DFT (r2SCAN) run on amorphous InGaZnO4, Zn atom (bonded to 4 O; 3.56 Å from the defect) at interstitial H (charge -1; as a hydroxyl; nearest metals Ga at 2.5 Å, Zn at 2.7 Å, In at 3.0 Å, In at 3.2 Å and Zn at 3.6 Å) (remark: such values missed their lab check; a learned potential made the glass; metals trap two of the electrons, and in HSE06 such forms are almost never as stable as charge +1; includes a lasting rearrangement of the glass) finished: ⁶⁷Zn C_Q = 36.4 MHz, EFG asymmetry parameter η = 0.64
DFT (r2SCAN) run on amorphous In-Ga-Zn oxide (In:Ga:Zn = 1:3:6), O vacancy (charge +1; the missing O was bonded to 1 In, 1 Ga and 2 Zn; nearest metals Ga at 1.8 Å, In at 2.0 Å, Zn at 2.1 Å, Zn at 2.1 Å and Zn at 3.5 Å) (remark: not checked against measurements; a learned potential made the glass; this form is never the stable one in HSE06) finished: standard deviation σ of the entire In, Ga and H hyperfine pattern in ESR = 78.7 mT, standard deviation σ of the entire In, Ga and H hyperfine pattern in ESR after removing the nucleus with the largest contribution = 29.3 mT, fractional spin participation ratio in a supercell of approximately 150 atoms = 0.047
DFT (r2SCAN) run on F at the bcc Mo Σ11 (113)[1-10] symmetric tilt boundary, solute coverage of one atom per 0.99 nm² (remark: only its sign was checked against measurements) finished: free-surface minus interface segregation energy per solute atom (Rice-Wang, negative = embrittling), with the most stable site on either fracture surface = -3.24 eV, solute-induced change in work of separation, with the solute at its most stable site on either fracture surface = -0.53 J/m²
r2SCAN+rVV10 run on amorphous HfO2 with 6.7 OH per nm², reaction C6H9* + H* → BuCCH at a full inhibitor layer of 1-hexyne (bound by BuCCH + OH* → C6H9* + H2O; 5.0 per nm²), 1.19 nm² cell (remark: one patch of a glass that a learned potential made; the reference surface relaxed to a lower form) finished: Bader atomic charge of the O atom taking part in the reaction, at the transition state = -1.27 e, Bader atomic charge of the Hf atom taking part in the reaction, at the transition state = 2.68 e, Bader atomic charge of the H atom taking part in the reaction, at the transition state = 0.45 e, Bader atomic charge of the C atom taking part in the reaction, at the transition state = -0.09 e
HISS + one-dimensional multiphonon theory with HSE06 coupling run on silicon, zinc at a substitutional site complexed with platinum at a substitutional site, total magnetic moment 0 μB for q = 0 and 1 μB for q = -1 (remark: from an extrapolated curve; such values missed their lab check badly, and real capture can be far faster) finished: electron-capture cross section of the 0 charge state at 300 K, direct multiphonon process = 4.5e-16 cm²
rev-vdW-DF2 run on dissociation of adsorbed MoO(OH)Br2 into MoO2Br2* and H* on Si-terminated t-MoSi2(112) (tetragonal) (remark: this method missed its lab check; the surface itself rearranges; the saddle is mainly another motion than the bond's breaking; further bonds break past the saddle) finished: E_a from the adsorbed reactant = 1.12 eV
r2SCAN+rVV10 run on α-cristobalite SiO2(101) with 4.9 single silanols per nm², band of the umbrella of CH3 bonded to N (4 modes per cell) at the reacting site before the step O-Hf(C5H5)(NMe2)2* → O-HfH(C5H5)(NMe2)* + MeN=CH2 (earlier: HfCp(NMe2)3 binds at O-H and loses NMe2 as HNMe2), 1.6 nm² cell (remark: such values missed their lab check in r2SCAN+rVV10) finished: lower end of the band's harmonic frequency range = 1426 cm-1, highest harmonic normal-mode frequency within the band = 1459 cm-1
rev-vdW-DF2 run on Ru(CH2CHCHCH2)(a) → Ru(CH2CHCHCH)(a) + H(a) on the Ru(10-15) facet finished: C-H bond length in the transition state (breaking bond) = 1.58 Å, rigid-slab imaginary frequency at the first-order saddle point, given as a positive number = 836 cm-1, transition-state net Bader charge of the adsorbate = -0.40 e, ΔZPE‡ (forward) = -0.14 eV
HSE06 + transition-state theory with a kT/h prefactor run on an O vacancy near the interface of nitrided SiO2 on the polar faces of 4H-SiC, 0.4 Å into the amorphous SiO2 from interface 1, the Si face, (0001), of 4H-SiC against nitrided SiO2, total charge 0, reaction: Si-Si + H2O → Si-OH + H-Si (remark: one path at one site in one model; may include a change elsewhere in the stack; not checked against measurements) finished: base-10 logarithm of the zero-point-corrected forward rate in s⁻¹ at 125 °C = 1.5, base-10 logarithm of the zero-point-corrected forward rate in s⁻¹ at 400 °C = 6.4, decadic logarithm of the ZPVE-corrected rate constant of the reverse reaction in s⁻¹ at 125 °C = -10.0, decadic logarithm of the ZPVE-corrected rate constant of the reverse reaction in s⁻¹ at 400 °C = -0.4
r2SCAN+rVV10 run on β-Si3N4(0001) with 6.0 NH2 and 6.0 NH per nm², band of the umbrella of CH3 bonded to Si (2 modes per cell) at the reacting site after the step N-H* + SiMe3Cl → N-SiMe2Cl* + CH4, 1.5 nm² cell (remark: such values missed their lab check in r2SCAN+rVV10; the product may have lower forms) finished: intensity-weighted band centre (harmonic) = 1263 cm-1, ν̃_harm with H replaced by ²H = 1005 cm-1
optB86b-vdW run on a bilayer of WSSe (Se-W-S from the bottom) on MoSe2 in AbA AcA stacking, sites lettered from the bottom, anions in capitals, strained to a common lattice (remark: not checked against measurements; sensitive to the choice of valence shells) finished: total energy referenced to the AbA BaB-stacked structure = 71.41 meV per unit cell, van der Waals gap (distance between facing atomic planes) = 3.768 Å
HSE06 (partly with r2SCAN force constants) + T-matrix and Boltzmann transport run on beta-Ga2O3 (space group C2/m), Sb on Ga's site, octahedral Ga site, charge +2, no free-carrier scattering, 1e20 defects/cm³ (remark: the same calculation in r2SCAN missed its lab check on dopants that give free carriers; the defect's scattering is probably a little low) finished: avg. phonon-defect scattering rate (ΔIFC only, f = 1.5 THz) = 0.80 ns⁻¹, avg. phonon-defect scattering rate (ΔIFC only, f = 2 THz) = 5.4 ns⁻¹, avg. phonon-defect scattering rate (ΔIFC only, f = 3 THz) = 23 ns⁻¹, avg. phonon-defect scattering rate (ΔIFC only, f = 4 THz) = 51 ns⁻¹, avg. phonon-defect scattering rate (ΔIFC only, f = 6 THz) = 58 ns⁻¹
rev-vdW-DF2 run on the reaction SiHF* → SiF* + H* on Ru/Si-terminated CsCl-type RuSi(110) finished: Si-H bond length in the transition state (breaking bond) = 2.42 Å, rigid-slab imaginary frequency at the first-order saddle point, given as a positive number = 360 cm-1, transition-state net Bader charge of the adsorbate = -0.09 e, ΔZPE‡ (forward) = -0.08 eV
scalar-relativistic CCSD(T) run on an isolated pair of neutral Si and Ba atoms, lowest electronic state found, head-on collision, by centre-of-mass energy (remark: not checked against measurements) finished: minimum approach distance at an energy of 1 eV = 2.122 Å, minimum approach distance at an energy of 3 eV = 1.958 Å, minimum approach distance at an energy of 10 eV = 1.706 Å, minimum approach distance at an energy of 30 eV = 1.441 Å, minimum approach distance at an energy of 100 eV = 1.124 Å, minimum approach distance at an energy of 300 eV = 0.820 Å
DFT (r2SCAN) run on In-Ga-Zn oxide (amorphous, 1:3:2 metal atomic ratio), O atom (bonded to 3 Ga; 2.80 Å from the defect) at an O vacancy (charge 0; the missing O was bonded to 1 In and 3 Ga; nearest metals Ga at 1.4 Å, Ga at 1.5 Å, Ga at 2.4 Å, In at 2.4 Å and Ga at 3.2 Å) (remark: such values missed their lab check; a learned potential made the glass) finished: ¹⁷O quadrupolar coupling constant C_Q = 5.63 MHz, EFG asymmetry parameter η = 0.30
DFT (PBEsol) run on hcp Ru(0001) / Os2Al3-type Os2Al3(110) junction, bottom-to-top order, 15:3 surface-cell match, maximum strain 1.3%, 26° twist between close-packed rows of successive crystals (remark: the same calculation in r2SCAN missed its lab check; an idealized interface) finished: work of adhesion between lower Ru and upper Os2Al3 = 4.54 J/m²
DFT (r2SCAN) run on In-Zn-O in the amorphous phase (In:Zn at. ratio 1:3), O atom (bonded to 1 In and 3 Zn; 2.56 Å from the defect) at an O vacancy holding two H (charge 0; as two H on metals; the missing O was bonded to 2 In and 2 Zn; nearest metals Zn at 1.9 Å, Zn at 2.3 Å, In at 2.4 Å, In at 2.6 Å and Zn at 2.7 Å) (remark: not checked against measurements; a learned potential made the glass; includes a lasting rearrangement of the glass; with the core hole its sign may differ) finished: initial-state O 1s binding energy relative to the average for oxygen in the defect-free film = -0.12 eV, ΔE_B(O 1s, initial state) with respect to the same site in the defect-free cell = 0.02 eV
LAK on r2SCAN geometries run on In-Ga-Zn oxide (amorphous, 10:1:1 metal atomic ratio), In atom (bonded to 6 O; 2.79 Å from the defect) at an O vacancy holding two H (charge +2; as one H on metal and a hydroxyl; the missing O was bonded to 4 In; nearest metals In at 2.1 Å, In at 2.2 Å, In at 2.3 Å, In at 2.3 Å and In at 3.4 Å) (remark: such values missed their lab check, which had only other elements; a learned potential made the glass; the sign means little, as η is near 1) finished: ¹¹⁵In quadrupolar coupling constant C_Q = 104 MHz
RPBE on rescaled r2SCAN geometries run on AlIr (space group Pm-3m), migration of the oxygen interstitial (remark: not checked against measurements; the real crystal is probably full of vacancies, unlike this ideal one) finished: migration barrier for 3D diffusion without ZPE correction = 0.20 eV, E_m for 3D diffusion (incl. r2SCAN ZPE) = 0.17 eV
LDA + Landauer transport run on Ru at the Σ5 (310)[001] symmetric tilt grain boundary in fcc Cu, substituting for Cu, 2.47 solute atoms per nm² (remark: the same calculation in r2SCAN missed its lab check on pure metals' clean boundaries; what a magnetic solute adds depends strongly on the functional; the functionals differ on the solute's moment; may not be converged; its magnetic state is unsure) finished: increase in resistance-area product over the clean boundary = 0.298 fΩ m², specific resistance = 0.446 fΩ m², 1 − T̄ (T̄ = mean electron transmission probability) = 33.9 %, G/A (Landauer) = 0.7588 ×10¹⁵ S/m²
ωB97M-V/SMD//B3LYP-D4 with 12 explicit outer waters plus a DLPNO-CCSD(T) correction found without them run on the aqueous equilibrium [SnCl(H2O)5]³⁺ + Cl⁻ ⇌ [SnCl2(H2O)4]²⁺ + H2O (remark: the same calculation in ωB97M-V/SMD missed its lab check; the method's mean absolute error on like measurements is 2.3 log units) finished: binding constant expressed as log10 K at 25 °C = 6.2
LAK on r2SCAN geometries run on In-Ga-Zn oxide (amorphous, 4:2:3 metal atomic ratio), O atom (bonded to 1 In and 2 Ga; 2.95 Å from the defect) at an O vacancy holding one H (charge +1; as H on metal; the missing O was bonded to 1 In, 1 Ga and 1 Zn; nearest metals Ga at 2.0 Å, Zn at 2.0 Å, In at 2.2 Å, In at 3.2 Å and In at 3.3 Å) (remark: such values missed their lab check; a learned potential made the glass; includes a lasting rearrangement of the glass) finished: ¹⁷O quadrupolar coupling constant C_Q = 4.52 MHz
hybrid DFT (HSE06) run on diamond (carbon), nitrogen at an interstitial site, charge 0, spin 1/2, about C2v symmetry, nucleus: C with 4 C at 1.52 to 1.55 Å, 2.47 Å from the atom with the most spin, mean of 2 alike finished: isotropic HFCC for ¹³C = 10.1 MHz, ¹³C anisotropic hyperfine parameter b (A∥ = a + 2b) = 1.15 MHz, net unpaired spin inside the atomic Voronoi polyhedron = 0.002 electrons, spin-up minus spin-down s occupation in the atom's PAW sphere = 0.001 electrons
ωB97X-D3(BJ) run on gaseous WH2F3⁺, singlet, cation of: trifluorodihydridotungsten finished: centre-to-ligand W–H distance = 1.668 Å, centre-to-ligand W–F distance = 1.785 Å, smallest F–W–F bond angle = 103 degrees, maximum F-W-F angle = 154 degrees, minimum F-W-H angle = 84 degrees, maximum bond angle θ(F-W-H) = 119 degrees
DFT (r2SCAN) run on In-Ga-Zn oxide (amorphous, 1:1:2 metal atomic ratio), Zn atom (neighbours O at 1.93, 2.00 and 2.03 Å; H at 1.66 Å; nearest metal Zn at 2.57 Å; 1.66 Å from the defect) at interstitial H (charge -1; as H on metal; nearest metals Zn at 1.7 Å, Zn at 1.8 Å, Ga at 2.2 Å, Zn at 2.9 Å and Zn at 3.1 Å) (remark: not checked against measurements; a learned potential made the glass; usually not the lowest form at this charge; includes a lasting rearrangement of the glass; without the cell's charged background, about 0.2 eV higher per unit of positive charge; with the core hole its sign may differ) finished: initial-state Zn 1s binding energy relative to the average for zinc in the defect-free film = 0.62 eV, ΔE_B(Zn 1s, initial state) with respect to the same site in the defect-free cell = 0.54 eV
DFT (LDA) run on wurtzite GaN with Sc on 25% of the cation sites, (0001) film at -2% biaxial strain, one quasi-random Ga36Sc12N48 cell, single domain (remark: the same calculation in r2SCAN+rVV10 missed its lab check) finished: piezoelectric charge constant d33,f of a clamped film, perpendicular to the film plane = 3.17 pm/V
r2SCAN+rVV10 run on Bi_In point defect in suspended monolayer InSe (remark: such values missed their lab check) finished: transition level ε(-/0) measured from the VBM = 2.27 eV, transition level ε(-/0) measured down from the CBM = -0.20 eV, vacuum-aligned ε(0/-1) = -4.00 eV
harmonic transition-state theory on rev-vdW-DF2 run on elementary step CNH2* → NH2* + C* on C54-TiSi2(131) with Si/Ti termination (indexed with a < b < c) (remark: this method missed its lab check on barriers; the surface itself rearranges) finished: log₁₀ of the forward rate constant k_f (s⁻¹) at 200 °C = 2.7, log₁₀ of the forward rate constant k_f (s⁻¹) at 300 °C = 4.6, log₁₀ of the forward rate constant k_f (s⁻¹) at 400 °C = 6.0, log₁₀(k_−1/s⁻¹), reverse step, per site with θ = 1 for each reacting adsorbate, T = 300 °C = 2.6
HSE06 (partly with r2SCAN force constants) + T-matrix and Boltzmann transport run on indium phosphide, selenium atom occupying a phosphorus lattice site, N_defect = 1e20 cm^-3, charge state +1, free-carrier scattering omitted (remark: the same calculation in r2SCAN missed its lab check on dopants that give free carriers; the defect's scattering is probably a little low) finished: κ_ph at 300 K for a 20 nm phonon-boundary scattering length = 4.44 W m-1 K-1, κ_ph at 300 K for a 100 nm phonon-boundary scattering length = 10.9 W m-1 K-1, κ_ph at 300 K for a 1000 nm phonon-boundary scattering length = 23.3 W m-1 K-1
ωB97M-V//ωB97X-D3(BJ) run on gas-phase dissociative electron attachment e⁻ + Ru(EtCp)Me(CO) → Ru(EtCp)(CO)⁻ + CH3 (remark: not checked against measurements) finished: thermochemical threshold E_th(0 K) = 1.46 eV
rev-vdW-DF2 run on surface reaction Ti(NH3)Cl3_ads → Ti(NH3)Cl2_ads + Cl_ads on TiN(100), N/Ti termination finished: Ti-Cl bond length in the transition state (breaking bond) = 3.33 Å, rigid-slab imaginary frequency at the first-order saddle point, given as a positive number = 79 cm-1, transition-state net Bader charge of the adsorbate = -0.61 e, ΔZPE‡ (forward) = -0.01 eV
r2SCAN+rVV10 run on Ge(111), with one H on each top Ge atom, etch step (*Ge)3GeH + HF(g) + H2O(g) → (*Ge)3GeF + H2(g) + H2O(g) (HF replacing H, with H2O as the proton's relay), 1.25 nm² cell (remark: its k-points omit Γ, so the gap may be too wide) finished: lowest unoccupied energy level of the slab relative to vacuum after the reaction step and removal of any gaseous product = -3.51 eV